crystal  space group  method  remark  formation energy [eV atom⁻¹]  measured
wurtz-kesterite Cu2ZnSiS4  -  r²SCAN  -  -0.7  -
half-Heusler ScPtSb  -  PET-OMat-S (machine-learned potential)  -  -1.1  -
YInSe3  P21/m  rev-vdW-DF2  -  -1.2  -
hexagonal Ge3C  P63mc  rev-vdW-DF2  -  0.6  -
orthorhombic In3Ga2AsBi4  Imm2  PBEsol  -  0.0  -
NbCr3C4  Pm-3m  AM05  doubtful: it includes the strain energy of another functional's geometry  0.1  -
tetragonal ZrTiPd2Cu2In2  P-4m2  MACE-MPA-0 (machine-learned potential)  -  -0.4  -
trigonal Cu2Ga2Al  P-3m1  PBEsol  -  -0.1  -
monoclinic Pd3AlGa2O6  C2/m  HSE06  -  -1.6  -
monoclinic Y4TeSe3At4  Cm  optB86b-vdW  doubtful: it includes the strain energy of another functional's geometry  -1.6  -
HfTiMoCo  P4mm  r²SCAN  -  -0.2  -
SrPbHf2S4O2  Imm2  r²SCAN  -  -2.2  -
tetragonal NaGaGeS4  I-4  vdW-DF3-opt2  -  -0.8  -
Ta2H  I41/amd  r²SCAN  -  -0.1  Ta2H (phase not stated): formation enthalpy -32.6 kJ/mol (single crystal, 298 K)
cubic CaYCuAg  F-43m  LDA  -  -0.2  -
trigonal CGe3Si8  P3m1  r²SCAN  -  0.2  -